Computed values

At the HSE06 on r2SCAN+rVV10 geometries level, aluminum and silicon co-doped monoclinic HfO<sub>2</sub> (P21/c) on 6.25% and 3.12% of cation sites respectively, with 1.56% of O sites vacant for charge compensation (stress-free, one quasi-random Hf29Al2SiO63 cell) (remark: not checked against measurements) shows an energy above the polar orthorhombic phase (Pca2_1) of -61.0 meV per formula unit. According to r2SCAN meta-GGA, tetragonal (P42/nmc) ZrO2 with La on 6.25% of the cation sites, Ce on 3.12% of the cation sites and compensating vacancies on 1.56% of the O sites (stress-free, one quasi-random Zr29La2CeO63 cell) (remark: the same calculation in r2SCAN+rVV10 missed its lab check) has an energy above the polar orthorhombic phase (Pca2_1) of 0.9 meV per formula unit. At the DFT-LDA level, Mg-doped orthorhombic Pbcn HfO<sub>2</sub> with 3.12% of cation sites doped and charge-compensating O vacancies on 1.56% of O sites (stress-free, one quasi-random Hf31MgO63 cell) (remark: not checked against measurements) shows an energy above the polar orthorhombic phase (Pca2_1) of 131.8 meV per formula unit. At the r2SCAN+rVV10 level, monoclinic ZrO<sub>2</sub>, space group P21/c, with Gd on 12.5% and Nb on 12.5% of cation sites (stress-free, one quasi-random Zr24Gd4Nb4O64 cell) (remark: not checked against measurements) shows an energy above the polar orthorhombic phase (Pca2_1) of -9.9 meV per formula unit. At the r2SCAN+rVV10 level, P42/nmc-phase Hf<sub>0.5</sub>Zr<sub>0.5</sub>O<sub>2</sub> with 6.25% Y and 3.12% Ge cation substitution, compensated by vacancies on 1.56% of the O sites (stress-free, one quasi-random Zr15Hf14Y2GeO63 cell) (remark: this method missed its lab check) shows an energy above the polar orthorhombic phase (Pca2_1) of -8.4 meV per formula unit. According to r2SCAN meta-GGA, P21/c-phase ZrO<sub>2</sub> with 3.12% of the cation sites taken by Ga and 1.56% of the anion sites taken by F (stress-free, one quasi-random Zr31GaO63F cell) (remark: not checked against measurements) has an energy above the polar orthorhombic phase (Pca2_1) of -48.8 meV per formula unit. At the DFT-LDA level, tetragonal (P42/nmc) HfO2 with Ba on 3.12% of the cation sites and compensating vacancies on 1.56% of the O sites (stress-free, one quasi-random Hf31BaO63 cell) (remark: the same calculation in r2SCAN+rVV10 missed its lab check; the tetragonal cell is distorted, and is tetragonal only on average) shows an energy above the polar orthorhombic phase (Pca2_1) of 43.8 meV per formula unit. According to r2SCAN+rVV10, non-polar orthorhombic (Pbcn) HfO2 with uncompensated vacancies on 4.69% of the O sites (stress-free, Hf32O61 cell) (remark: not checked against measurements) has an energy above the polar orthorhombic phase (Pca2_1) of 101.8 meV per formula unit. According to r2SCAN+rVV10, Sc/Nb-codoped Hf<sub>0.5</sub>Zr<sub>0.5</sub>O<sub>2</sub> in the antipolar Pbca phase, 12.5 cation% Sc and 12.5 cation% Nb (stress-free, one quasi-random Hf12Zr12Sc4Nb4O64 cell) (remark: not checked against measurements) has an energy above the polar orthorhombic phase (Pca2_1) of -15.6 meV per formula unit. According to r2SCAN+rVV10, P42/nmc-phase ZrO<sub>2</sub> with 6.25% Gd and 3.12% Ge cation substitution, compensated by vacancies on 1.56% of the O sites (stress-free, one quasi-random Zr29Gd2GeO63 cell) (remark: this method missed its lab check) has an energy above the polar orthorhombic phase (Pca2_1) of -30.8 meV per formula unit. At the r2SCAN meta-GGA level, (Gd, Nb)-codoped t-ZrO<sub>2</sub> (P42/nmc) with dopants on 6.25% and 6.25% of cation sites, respectively (stress-free, one quasi-random Zr28Gd2Nb2O64 cell) (remark: the same calculation in r2SCAN+rVV10 missed its lab check) shows an energy above the polar orthorhombic phase (Pca2_1) of 10.5 meV per formula unit. At the r2SCAN meta-GGA level, monoclinic (P21/c) HfO2 with La on 3.12% of the cation sites and Nb on 3.12% of the cation sites (stress-free, one quasi-random Hf30LaNbO64 cell) (remark: not checked against measurements) shows an energy above the polar orthorhombic phase (Pca2_1) of -50.5 meV per formula unit. At the HSE06 on r2SCAN+rVV10 geometries level, Te-doped antipolar orthorhombic Pbca HfO<sub>2</sub> with 6.25% of the cation sites occupied by Te (stress-free, one quasi-random Hf30Te2O64 cell) (remark: not checked against measurements) shows an energy above the polar orthorhombic phase (Pca2_1) of -1.3 meV per formula unit. At the DFT-LDA level, gadolinium and titanium co-doped monoclinic ZrO<sub>2</sub> (P21/c) on 12.5% and 6.25% of cation sites respectively, with 3.12% of O sites vacant for charge compensation (stress-free, one quasi-random Zr26Gd4Ti2O62 cell) (remark: not checked against measurements; the polar phase is strongly distorted) shows an energy above the polar orthorhombic phase (Pca2_1) of -4.6 meV per formula unit. According to HSE06 on r2SCAN+rVV10 geometries, t-ZrO<sub>2</sub>:Cd (P42/nmc) with 9.38% Cd on the cation sublattice and 4.69% charge-compensating V_O on the O sublattice (stress-free, one quasi-random Zr29Cd3O61 cell) (remark: the same calculation in r2SCAN+rVV10 missed its lab check; the polar phase is strongly distorted; the tetragonal cell is distorted, and is tetragonal only on average) has an energy above the polar orthorhombic phase (Pca2_1) of -53.5 meV per formula unit. According to r2SCAN+rVV10, tetragonal (P42/nmc) HfO2 with Ce on 3.12% of the cation sites (stress-free, one quasi-random Hf31CeO64 cell) (remark: this method missed its lab check) has an energy above the polar orthorhombic phase (Pca2_1) of 73.8 meV per formula unit.